First-principles data

With DFT-HSE06, we obtain for SrCaF4 in P4/mmm (3 + 3 superlattice) a mass density of 3.765 g/cm³, a mean nearest-neighbor separation of 2.435 Å, an a of 3.982 Å, a unit-cell edge length c of 17.00 Å, an average distance between Ca and its 8 nearest neighbours of 2.404 Å and an average distance between Sr and its 8 nearest neighbours of 2.484 Å.
Calculations on Pt$_3$TaMg$_2$ in P4/mmm, #123 with DFT-r2SCAN yield a mass density of 14.34 g/cm³, a mean nearest-neighbor separation of 2.764 Å and an average distance between Pt and its 12 nearest neighbours of 2.816 Å.
With DFT-r2SCAN, we obtain for CoGe in Pnma a mass density of 8.514 g/cm³, a mean nearest-neighbor separation of 2.325 Å, an a of 5.351 Å, a unit-cell parameter b of 3.149 Å, a unit-cell edge length c of 6.091 Å and an average distance between Co and its 10 nearest neighbours of 2.562 Å. Experimentally, CoGe (Ni3Sn4 type, C2/m) has a density of 8.24 g/cm³ (pycnometric).
Calculations on Zn$_2$NiCuGe in P2/c, #13 (2/2 SL) with DFT-r2SCAN yield a mass density of 7.772 g/cm³, a mean nearest-neighbor separation of 2.416 Å, an a of 5.045 Å, a unit-cell parameter b of 8.034 Å, a unit-cell edge length c of 6.866 Å and a β (conventional cell) of 90.01 deg.
With DFT-PBEsol, we obtain for Co$_2$WRu in P2/m, #10 (4/4 SL) a mass density of 13.69 g/cm³, a mean nearest-neighbor separation of 2.517 Å, an a of 4.490 Å, a unit-cell parameter b of 2.619 Å, a unit-cell edge length c of 16.62 Å and a β (conventional cell) of 90.18 deg.
With DFT-r2SCAN, we obtain for Ba2Ca2Mg3Cd in Fmmm (1 + 1 superlattice) a mass density of 3.175 g/cm³, a mean nearest-neighbor separation of 3.575 Å, an a of 7.982 Å, a unit-cell parameter b of 11.87 Å, a unit-cell edge length c of 11.93 Å and an average distance between Ba and its 8 nearest neighbours of 3.582 Å.
Calculations on HfGeN$_2$O in I4mm, #107 with DFT-HSE06 yield a mass density of 6.511 g/cm³, a mean nearest-neighbor separation of 1.885 Å, an a of 3.806 Å, a unit-cell edge length c of 10.39 Å and an average distance between Ge and its 5 nearest neighbours of 1.955 Å.
Calculations on ZrHfB in P2/c, #13 (2/2 SL) with DFT-r2SCAN yield a mass density of 9.374 g/cm³, a mean nearest-neighbor separation of 2.476 Å, an a of 11.47 Å, a unit-cell parameter b of 6.371 Å, a unit-cell edge length c of 5.513 Å and a β (conventional cell) of 99.23 deg.
With DFT-PBEsol, we obtain for Pd$_2$Ti in I4/mmm, #139 a mass density of 9.663 g/cm³, a mean nearest-neighbor separation of 2.655 Å, an a of 3.229 Å, a unit-cell edge length c of 8.594 Å and an average distance between Pd and its 10 nearest neighbours of 2.739 Å. Measurements on Pd2Ti (I4/mmm) find a = 3.24, c = 8.48 Å (MoSi2 type).
Calculations on CsTlNiSe2 in Imm2 with DFT-HSE06 yield a mass density of 6.181 g/cm³, a mean nearest-neighbor separation of 2.754 Å, an a of 3.610 Å, a unit-cell parameter b of 8.218 Å, a unit-cell edge length c of 10.03 Å and an average distance between Ni and its 4 nearest neighbours of 2.374 Å.
Calculations on MoSnTa$_2$S$_6$Se$_2$ in Pm, #6 (1/1 SL) with r2SCAN+rVV10 yield a mass density of 6.115 g/cm³, a mean nearest-neighbor separation of 2.480 Å, an a of 5.929 Å, a unit-cell parameter b of 3.406 Å, a unit-cell edge length c of 12.46 Å and a β (conventional cell) of 90.42 deg.
With DFT-r2SCAN, we obtain for Ca2LiCdGa6 in P-4m2 (1 + 1 superlattice) a mass density of 5.102 g/cm³, a mean nearest-neighbor separation of 2.682 Å, an a of 4.250 Å, a unit-cell edge length c of 11.13 Å, an average distance between Li and its 4 nearest neighbours of 2.584 Å and an average distance between Cd and its 4 nearest neighbours of 2.685 Å.
Calculations on Mn$_3$Ti$_3$O in P-31m, #162 (2/2 SL) with DFT-PBEsol yield a mass density of 5.844 g/cm³, a mean nearest-neighbor separation of 2.009 Å, an a of 4.909 Å, a unit-cell edge length c of 8.835 Å, an average distance from Ti to the nearest atom of 2.023 Å and an average distance from Mn to the nearest atom of 1.999 Å.
With DFT-r2SCAN, we obtain for Cd$_2$ScLaCs$_2$S$_6$ in C2/m, #12 (1/1 SL) a mass density of 4.115 g/cm³, a mean nearest-neighbor separation of 2.722 Å, an a of 15.56 Å, a unit-cell parameter b of 4.156 Å, a unit-cell edge length c of 10.82 Å and a β (conventional cell) of 90.90 deg.
With DFT-r2SCAN, we obtain for dizirconium carbide in P-3m1, #164 a mass density of 6.164 g/cm³, a mean nearest-neighbor separation of 2.303 Å, an a of 3.331 Å, a unit-cell edge length c of 5.452 Å and an average distance between Zr and its 3 nearest neighbours of 2.303 Å.
Calculations on AuCuRh$_2$Ta$_2$ in P4mm, #99 (1/1 SL) with DFT-r2SCAN yield a mass density of 14.78 g/cm³, a mean nearest-neighbor separation of 2.673 Å, an a of 3.322 Å, a unit-cell edge length c of 8.431 Å, an average distance between Au and its 10 nearest neighbours of 2.835 Å and an average distance between Cu and its 10 nearest neighbours of 2.703 Å.